{"compound": "C10H17N3O6", "space_group": "P-1, No. 2", "method": "r2SCAN+rVV10", "m_e* (DOS) [mₑ]": 7.5, "conduction-band effective DOS at 300 K [cm^-3]": 5.2e+20, "gap to the next-higher conduction band [eV]": 0.03, "effective mass of holes [mₑ]": 5.1, "m*_DOS,h [mₑ]": 7.5, "VB effective density of states at 300 K [cm^-3]": 5.2e+20}
{"compound": "HfK2Ni2Se4", "space_group": "P-1, No. 2", "method": "DFT-r2SCAN", "m_e* (DOS) [mₑ]": 0.82, "conduction-band effective DOS at 300 K [cm^-3]": 1.9e+19, "CB1–CB2 separation within the CBM spin channel [eV]": 0.19, "effective mass of holes [mₑ]": 0.74, "m*_DOS,h [mₑ]": 2.5, "VB effective density of states at 300 K [cm^-3]": 1e+20}
{"compound": "Co2Cs2O6Pa", "space_group": "P2_1/m, No. 11", "method": "r2SCAN+U", "m_e* (DOS) [mₑ]": 12, "conduction-band effective DOS at 300 K [cm^-3]": 1e+21, "CB1–CB2 separation within the CBM spin channel [eV]": 0.00, "separation between the spin-up and spin-down conduction band minima [eV]": 1.33, "effective mass of holes [mₑ]": 4.4, "m*_DOS,h [mₑ]": 5.2}
{"compound": "BeLi6O4", "space_group": "P6_3mc, No. 186", "method": "DFT-r2SCAN", "m_e* (DOS) [mₑ]": 1.0, "conduction-band effective DOS at 300 K [cm^-3]": 2.6e+19, "gap to the next-higher conduction band [eV]": 1.47, "effective mass of holes [mₑ]": 3.5, "m*_DOS,h [mₑ]": 6.4, "VB effective density of states at 300 K [cm^-3]": 4.1e+20}
{"compound": "Ba2MnSe3", "space_group": "Pnma, No. 62", "method": "r2SCAN+rVV10", "m_e* (DOS) [mₑ]": 0.61, "conduction-band effective DOS at 300 K [cm^-3]": 1.2e+19, "CB1–CB2 separation within the CBM spin channel [eV]": 0.11, "effective mass of holes [mₑ]": 2.5, "m*_DOS,h [mₑ]": 2.3, "VB effective density of states at 300 K [cm^-3]": 8.7e+19}
{"compound": "lithium tetramolybdate (Li2Mo4O13)", "space_group": "P-1, No. 2", "method": "DFT-r2SCAN", "m_e* (DOS) [mₑ]": 7.7, "conduction-band effective DOS at 300 K [cm^-3]": 5.4e+20, "gap to the next-higher conduction band [eV]": 0.05, "effective mass of holes [mₑ]": 4.0, "m*_DOS,h [mₑ]": 4.2, "VB effective density of states at 300 K [cm^-3]": 2.2e+20}
{"compound": "C16H18O6", "space_group": "P-1", "method": "r2SCAN+rVV10", "m_e* (DOS) [mₑ]": 4.3, "conduction-band effective DOS at 300 K [cm^-3]": 2.3e+20, "gap to the next-higher conduction band [eV]": 1.37, "effective mass of holes [mₑ]": 4.7, "m*_DOS,h [mₑ]": 9.0, "VB effective density of states at 300 K [cm^-3]": 6.7e+20}
{"compound": "C15H12Br2O3", "space_group": "P-1", "method": "r2SCAN+rVV10", "m_e* (DOS) [mₑ]": 15, "conduction-band effective DOS at 300 K [cm^-3]": 1.4e+21, "gap to the next-higher conduction band [eV]": 0.07, "effective mass of holes [mₑ]": 8.0, "m*_DOS,h [mₑ]": 6.9, "VB effective density of states at 300 K [cm^-3]": 4.5e+20}
{"compound": "CoFrO2", "space_group": "Cmcm, No. 63", "method": "r2SCAN+U", "m_e* (DOS) [mₑ]": 3.9, "conduction-band effective DOS at 300 K [cm^-3]": 2e+20, "CB1–CB2 separation within the CBM spin channel [eV]": 0.19, "effective mass of holes [mₑ]": 6.8, "m*_DOS,h [mₑ]": 13, "VB effective density of states at 300 K [cm^-3]": 1.2e+21}
{"compound": "CsH2KS2", "space_group": "Pm, No. 6", "method": "r2SCAN+rVV10", "m_e* (DOS) [mₑ]": 0.45, "conduction-band effective DOS at 300 K [cm^-3]": 7.7e+18, "gap to the next-higher conduction band [eV]": 0.30, "effective mass of holes [mₑ]": 1.7, "m*_DOS,h [mₑ]": 3.3, "VB effective density of states at 300 K [cm^-3]": 1.5e+20}
{"compound": "Sr2CuO2Br", "space_group": "R-3m", "method": "DFT-r2SCAN", "m_e* (DOS) [mₑ]": 1.6, "conduction-band effective DOS at 300 K [cm^-3]": 5.3e+19, "gap to the next-higher conduction band [eV]": 1.42, "effective mass of holes [mₑ]": 18, "m*_DOS,h [mₑ]": 26, "VB effective density of states at 300 K [cm^-3]": 3.3e+21}
{"compound": "BiMgO3", "space_group": "R3, No. 146", "method": "DFT-r2SCAN", "m_e* (DOS) [mₑ]": 1.4, "conduction-band effective DOS at 300 K [cm^-3]": 4.3e+19, "gap to the next-higher conduction band [eV]": 3.07, "effective mass of holes [mₑ]": 3.0, "m*_DOS,h [mₑ]": 7.0, "VB effective density of states at 300 K [cm^-3]": 4.6e+20}